Simulation summary

According to PET-OMat-S (machine-learned potential), Pd2GeSi [P4/mmm] (remark: without LO-TO splitting) has a highest phonon wavenumber at q = 0 (without LO–TO splitting) of 281 cm⁻¹.

At the PBE level, Ni2MgO4 [Fddd] (remark: not the ground state) shows a crystal density of 4.778 g/cm³, an avg. NN distance rNN of 1.926 Å, a unit cell dimension a of 8.018 Å, a cell length b of 8.073 Å, a lattice parameter c of 8.836 Å and an average distance from the Ni site to its 4 nearest neighbors of 1.917 Å.

According to r2SCAN+D4, Cd2ZnS3 [Imm2] has a volume per atom of 23 Å3/atom.

At the PBE level, Sr3Mg3FeBi4 [P63mc] shows a unit cell dimension a of 9.995 Å and a lattice parameter c of 8.034 Å.

At the PBEsol level, HNiO2 [C2/m] shows a net spin moment of 0.0 μB per atom.

At the PBE level, SrKCO3F [P-6m2] (uniaxially strained by +1.5% along [0001]) (remark: doubtful) shows an orientationally averaged effective hole mass (harmonic average) of 1.989 mₑ.

At the Tersoff (force field) level, Ge9Si [R3m] shows a shear modulus (VRH average) of 57.82 GPa, a Young's modulus (Voigt–Reuss–Hill average) of 139.0 GPa, an elastic constant C11 of 160.6 GPa, an elastic constant C12 of 40.03 GPa, an elastic constant C13 of 32.91 GPa and an elastic constant C33 of 167.3 GPa.

According to LDA, TaVN2 [P4/mmm] (on the lattice of TaNbN2) has an avg. NN distance rNN of 2.167 Å and an average distance from the V site to its 6 nearest neighbors of 2.170 Å.

According to revPBE, VNb2Si6 [C222] has a formation enthalpy of -0.5 eV atom⁻¹.

According to RPBE, Ba3SrNb2O9 [P63/mmc] has a theoretical E_gap of 3.5 eV.

According to PBE, beta-Si3N4 (uniaxially strained by -1% along [1-100]) has a mean lateral strain ε_lat of 0.272 %.

At the PBEsol level, TaNb2N3 [R32] (-2% biaxial strain in the (0001) plane) shows a softest optical mode frequency at q = 0 (negative if unstable) of 254.2 cm⁻¹.

According to revPBE+D3(BJ), InAu [P4/mmm] (under uniaxial strain of +3% in the [001] direction, other dimensions fixed) (remark: without LO-TO splitting) has a highest phonon wavenumber at q = 0 (without LO–TO splitting) of 100 cm⁻¹.

At the PBE+U level, PbNi2SrO6 [Amm2] shows a formation enthalpy of -1.4 eV atom⁻¹.

At the PET-OMat-S+D3(BJ) (machine-learned potential) level, ZrSi5N8 [I-4] (remark: without LO-TO splitting) shows a highest phonon wavenumber at q = 0 (without LO–TO splitting) of 963 cm⁻¹.

According to PET-OMat-S+D3(BJ) (machine-learned potential), Zr2Hf3S10 [C2/m] has a volume per atom of 22 Å3/atom.